DFT results

scalar-relativistic r2SCAN predicts that a pair of neutral Na and Pd atoms in vacuum (lowest-energy electronic solution found, classical scattering integral over the repulsive part of the pair potential, Pd impact on Na at rest, energy as E_lab) (remark: not checked against measurements) has a nuclear stopping power per unit atomic number density at 563 eV of 560 eV Å², a nuclear stopping power per unit atomic number density at 1689 eV of 994 eV Å², a nuclear stopping power per unit atomic number density at 5629 eV of 1640 eV Å² and a nuclear stopping power per unit atomic number density at 16887 eV of 2340 eV Å².
DD-PBE0 on r2SCAN geometries gives an Ru atom inserted into amorphous SiBCN containing 8% H (mean of per-cell minimum-energy sites) (remark: not checked against measurements; the glass is a bond-switching model; the guest binds to a flaw of the glass in some cells) a trap level E_t − E_v (0/−1) of 3.07 eV.
r2SCAN+rVV10 gives a single Co adatom on bare RuO2(110) (unreacted with the surface) (remark: this method missed its lab check; the slab's magnetism may be an artefact) an adsorption energy relative to the isolated gas-phase atom (positive = exothermic) of 3.66 eV.
r2SCAN+rVV10 gives the reaction SiMe3(NMe2) → C5H14NSi* + H* (by C-H scission; SiMe3(NMe2) = (dimethylamino)trimethylsilane) on Ru(0001) with 1 ML of H in fcc hollow sites (supercell area of 1.01 nm²) (remark: this method missed its lab check on barriers; a structure isn't fully relaxed; the saddle may be that of another motion) a ΔE‡ (from the adsorbed state) of 1.38 eV and a saddle-point energy relative to the isolated reactants of 0.67 eV.
r2SCAN+rVV10 predicts that the polar Pca2₁ phase of ZrO2 with 12.5 cat.% Nb and N on 6.25% of anion sites (σ = 0, single SQS configuration, Zr28Nb4O60N4) has an effective number of nearest neighbors of N of 3.6 and a mean bond length of nitrogen atoms of 2.098 Å.
a collision-limit estimate on CCSD(T)//PBE0-D3(BJ) gives the gas-phase reaction Ir(acac)(C4H6) → Ir(C4H6) + acac (C4H6: butadiene, acac: acetylacetonato) (remark: not checked against measurements) an upper limit of log10 k∞ (k∞ in s⁻¹) at 200 °C of -33.9, an upper limit of log10 k∞ (k∞ in s⁻¹) at 300 °C of -24.2 and an upper limit of log10 k∞ (k∞ in s⁻¹) at 400 °C of -17.5.
LAK gives Pt5AgP in P4/mmm (r2SCAN structure) (remark: the lattice has imaginary phonons at 295 K in one or more functionals) a (ρ₀λ)_a, constant mean free path of 9.37 ×10⁻¹⁶ Ω m², a ρλ along the c axis at constant λ of 8.97 ×10⁻¹⁶ Ω m² and a ρλ product (constant mean free path, from the direction-averaged conductivity) of 9.23 ×10⁻¹⁶ Ω m².
r2SCAN+rVV10 gives a top Mg atom (originally bonded to 5 F) carrying 1 Br (the surface has 1 F fewer) on MgF2(110) (1.58 nm² cell) (remark: a state may be metastable) a Bader charge q of the magnesium atom of 1.78 e, a displacement of the Mg atom away from the surface of 0.04 Å, a d_min(Mg–surface) of 1.91 Å and a number of unbroken bonds between the Mg atom and the surface of 4.